DFT results

## orthorhombic CuMn3NaSe4 (space group No. 25)
DFT-r2SCAN results
enthalpy of formation: -0.87 eV atom⁻¹